Computed values

3C-SiC in No. 216, barium-on-silicon substitution (Ba_Si), charge +2, 4 unpaired electrons, no free-carrier scattering, 1e20 defects/cm³ by HSE06 (partly with r2SCAN force constants) + T-matrix and Boltzmann transport (remark: the same calculation in r2SCAN missed its lab check on dopants that give free carriers; leaves out scattering by the defect's spin or reorientation) => mean phonon-defect scattering rate from the mass change alone (2 THz) 1.4 ns⁻¹, mean phonon-defect scattering rate from the mass change alone (3 THz) 12 ns⁻¹, mean phonon-defect scattering rate from the mass change alone (4 THz) 110 ns⁻¹, mean phonon-defect scattering rate from the mass change alone (6 THz) 240 ns⁻¹, mean phonon-defect scattering rate from the mass change alone (8 THz) 75 ns⁻¹, mean phonon-defect scattering rate from the mass change alone (12 THz) 61 ns⁻¹